DFT results

NaTlZnS2 (C2/m), on the lattice of NaTlCdS2 by evGW0@PBEsol => calculated Eg^dir 2.298 eV
C2Cl4S2 (P21/c), at 1.5 GPa by GLLB-SC => calculated Eg^dir 4.785 eV